Within DFT (PBE), a (11-20) slab of rhombohedral cesium hexafluoroantimonate (CsSbF6) in R-3, no. 148 (slab thickness = 12.2 Å) is found to have an ionization energy of 9.4 eV.
the (010) monoclinic AlGaAs2 surface in Cm, no. 8 (slab thickness = 6.0 Å) was studied in HSE06@PBE, where its ionization energy equals 5.8 eV.